| Formula | Space group | Case | Method | Shortest H–Mo separation, defect charge +1 [Å] | Δr(H) from the lattice site, q = +1 [Å] | Shortest H–Mo separation, defect charge 0 [Å] | Δr(H) from the lattice site, q = 0 [Å] | Shortest H–Mo separation, defect charge -1 [Å] | Δr(H) from the lattice site, q = -1 [Å] |
|---|---|---|---|---|---|---|---|---|---|
| 2H-MoTe2 | P63/mmc | H on Te's site | DD-RSH-CAM | 2.08 | 0.94 | 1.89 | 1.08 | 1.94 | 1.07 |